r²SCAN predicts that a (100)-oriented NbO-type ReN surface has a surface energy of 2.02 J/m².
r²SCAN gives awaruite (FeNi3) (element: Fe) a range of the isomer shifts of ⁵⁷Fe's sites of 0.00 mm/s and a quadrupole splitting of ⁵⁷Fe of 0.00 mm/s.